crystal & space group & system & theory & electronic DOS in a window of about ±0.2 eV centered on the Fermi energy [states/eV per atom] & average band velocity magnitude at E_F [10⁵ m/s] & largest on-site spin moment [μB] & spin polarization near E_F [%] \\
\hline
NbNiTe & P3m1, No. 156 & using the NiSbTe cell parameters & LDA & 1.618 & 1.532 & 0.000 & 23.08 \\